Computed values

Formula; Symmetry; Functional; E_form [eV/atom]
orthorhombic Pa2Pb2Ba2O11; Amm2, orthorhombic; r²SCAN; -2.63